First-principles data

Calculations on carobbiite (KF) (uniaxial strain ∥ [001]: -1%) with revPBE+D3(BJ) yield an electron effective mass m* of 0.56 mₑ.
Calculations on ruthenium lead silicide (Ru4Pb3Si) [R3, No. 146] with PET-MAD-S 1.6 (machine-learned potential) yield a volume per atom of 17.8 Å3/atom.